1. Zr₂V₆Sb₉ [P4/nmm, no. 129]: r²SCAN equilibrium crystal shape (ECS) elongation 1, flatness of the crystal's equilibrium form 1.295, proportion of the equilibrium particle surface occupied by the dominant facet type 24 %, area-averaged γ of the equilibrium crystal shape (ECS) 0.93 J m⁻², formation energy of a 5-nanometer particle -0.193 eV per atom, Wulff shape sphericity Ψ 0.94